When a surface Ru atom (bonded to 2 H and 9 Ru, and to Cl of the adsorbate; level with the adsorbate-free surface's top heavy atom) beside reacted ClF3 (split into ClF2 (on Ru) and F (on Ru)) on Ru(0001)-(1×1)-H with H in all fcc hollows (surface coverage 0.99 nm⁻²) is calculated with r2SCAN+rVV10 (remark: other products may be lower), the Ru-H bond length (min) is 1.85 Å, the longest Ru-H bond distance is 1.97 Å, the minimum Ru–Ru bond length is 2.62 Å, the longest Ru-Ru bond distance is 2.79 Å and the surface–adsorbate Ru–Cl bond length is 2.60 Å.